Ta₅Au₄C₃ (#166)
functional: r²SCAN
energy of formation: -0.43 eV per atom

MgNiO₃ (#161)
functional: r2SCAN+U
energy of formation: -1.56 eV per atom

KZr2N2Se2 (R-3m)
functional: r²SCAN
energy of formation: -1.55 eV per atom

Ba₂GaTaO₆ (#225)
functional: HSE
energy of formation: -2.83 eV per atom

Y₂ThGe₂Te (#59)
functional: r²SCAN
energy of formation: -1.02 eV per atom

Cs₁₂Ag₅BiCuV₅Te₂₄ (#1)
functional: r2SCAN+rVV10
energy of formation: -0.72 eV per atom

ScTiPd₂ (#225)
functional: r²SCAN
energy of formation: -0.65 eV per atom

Pb3Zr6N4 (P-6m2), no spin
functional: r²SCAN
energy of formation: -1.24 eV per atom

CuMoO₃ (#2)
functional: r2SCAN+U
energy of formation: -1.49 eV per atom

ZnAl2Te4 (I-42m)
functional: r²SCAN
energy of formation: -0.57 eV per atom

CsPr₃Ru₆Ir₂Si₆Sb₂ (#115)
functional: r²SCAN
energy of formation: -0.82 eV per atom

Ba₂HfO₄ (#139)
functional: r²SCAN
energy of formation: -3.44 eV per atom

Zr₅Sn₂Si (#140)
functional: r²SCAN
energy of formation: -0.73 eV per atom

Ba2Sc5Al3O2 (I4/mmm)
functional: GGA-PBEsol
energy of formation: -1.22 eV per atom

Mg₁₂Be₁₂Al₃Si₂₂P₄₇ (#1), non-spin-polarized
functional: LAK
energy of formation: -0.42 eV per atom

K₂MgAu₉ (#10)
functional: r²SCAN
energy of formation: -0.32 eV per atom